DFT results

reactant adduct in the vapor-phase ligand-exchange step HfH₃I + SiH₄ → HfH₄ + SiH₃I, S = 0 | ωB97X-D3(BJ) | Hf-I internuclear distance for the bond broken in going from reactants to products 2.67 Å | Hf-I MBO (bond broken on reaction) 1.12 | Si-H internuclear distance for the bond broken in going from reactants to products 1.51 Å | Si-H MBO (bond broken on reaction) 0.78 | r(Hf–H) for the bond made in the reaction 2.23 Å | Hf-H MBO (bond formed on reaction) 0.15
post-reaction complex for the gas-phase ligand metathesis HfI₄ + GeH₄ → HfHI₃ + GeH₃I, S = 0 | ωB97X-D3(BJ) | Hf-I internuclear distance for the bond broken in going from reactants to products 2.98 Å | Hf-I MBO (bond broken on reaction) 0.44 | Ge-H internuclear distance for the bond broken in going from reactants to products 2.93 Å | Ge-H MBO (bond broken on reaction) 0.02 | r(Hf–H) for the bond made in the reaction 1.84 Å | Hf-H MBO (bond formed on reaction) 0.94